Calculated properties

InGaO$_3$ in R$\bar{3}$, +1.6% isotropic strain within the (0001) plane / PW91 / electron band mass 0.15 m_e
Zn$_2$CdGa$_2$GeO$_8$ in Cm, ε_[010] = -1%, uniaxial / DFT-PBE / electron band mass 0.16 m_e
orthorhombic ZnSiN2 in Pna21, -0.75% uniaxial strain along [100] / DFT-PBE / electron band mass 0.37 m_e
WMoS2Se2 in Cm, +3.6% uniaxial strain along [001], other dimensions held / PBE+D3(BJ) (remark: doubtful) / electron band mass 1.10 m_e
marcasite-type FeP$_2$ in Pnnm / DFT (LDA) / electron band mass 1.14 m_e
ZnSiO$_3$ in Ibam, ε_[100] = +1.5%, uniaxial / DFT (LDA) / electron band mass 0.52 m_e
cubic GaN, +2% isotropic strain within the (110) plane / DFT-PBE / electron band mass 0.14 m_e [observed: unstrained GaN (zincblende, F-43m): electron mass 0.15 m_e]
Ga3Al4As7 in R3m, R3m order with 29% unlike pairs / r²SCAN+rVV10 / electron band mass 0.08 m_e
InAlO3 in P63/mmc, -1.5% biaxial strain in the (0001) plane / DFT-PBEsol / electron band mass 0.27 m_e
AuAlF$_4$ in Cmmm / r²SCAN+D3(BJ) / electron band mass 0.81 m_e
perovskite CsCdF3, +3.6% uniaxial strain parallel to [001] / PBEsol+D3(BJ) / electron band mass 0.40 m_e
Sn$_3$S$_5$Se in P3m1 / DFT (LDA) / electron band mass 0.34 m_e
AlB$_2$N$_3$ in Fmm2 / rev-vdW-DF2 / electron band mass 0.62 m_e
YScInN$_3$ in P3m1, +3.6% shear, axes [11$\bar{2}$0] and [0001] / AM05 (remark: doubtful) / electron band mass 0.48 m_e
GeSi$_4$C$_5$ in R3m, +1.5% isotropic strain within the (0001) plane / DFT (LDA) / electron band mass 0.32 m_e
Na2TaNbO6 in R3, +2% biaxial strain in the (0001) plane / GLLB-SC (remark: doubtful) / electron band mass 3.47 m_e
TiSiC$_2$ in P3m1, +1.5% isotropic strain within the (0001) plane / DFT-r2SCAN (remark: doubtful) / electron band mass 0.92 m_e
GeSiO3 in Amm2 / PW91 / electron band mass 0.57 m_e
BaSrZrTiO$_6$ in Pmmm / DFT-PBE / electron band mass 0.64 m_e
Ga$_6$AlSb$_7$ in Imm2, at a pressure of 6 GPa / DFT (LDA) (remark: doubtful) / electron band mass 0.13 m_e
KBe2BO3Cl2 in R32 / DFT (LDA) / electron band mass 0.48 m_e
Y$_2$Si$_3$As$_4$O$_3$ in P$\bar{4}$2$_1$m / DFT-PBE (remark: doubtful) / electron band mass 0.64 m_e
Sr3GeSe4 in Pm-3m / revPBE / electron band mass 0.17 m_e
YSc$_2$AlN$_4$ in Cm, -1.5% isotropic strain within the (100) plane / DFT-PBEsol (remark: doubtful: the gap is so narrow that the bands may be inverted) / electron band mass 0.24 m_e
beta-Si$_3$N$_4$, ε_[1$\bar{1}$00] = -2.4%, uniaxial / DFT-PBEsol / electron band mass 0.50 m_e [observed: Si3N4 (amorphous): electron mass 0.5 m_e (film, approximate value)]
ScInAl$_2$O$_6$ in R32, R32 site ordering, fraction of unlike pairs = 100% / DFT-PBEsol / electron band mass 0.36 m_e
PbZr$_3$O$_4$F$_6$ in Fm$\bar{3}$m, at a pressure of 12 GPa / DFT-PBEsol / electron band mass 0.99 m_e
RbPbIClBr in Pmmm / DFT (LDA) / electron band mass 0.12 m_e
PbSnBr$_2$I$_2$ in Pm / DFT-r2SCAN / electron band mass 0.45 m_e
GaAlP$_2$ in P$\bar{4}$m2 / DFT-PBEsol (remark: doubtful) / electron band mass 0.41 m_e
Ba2BiNbO6 in Pmm2 / DFT-PBE / electron band mass 1.53 m_e
PbSrTi$_2$O$_6$ in P$\bar{6}$m2 / DFT-PBEsol / electron band mass 0.78 m_e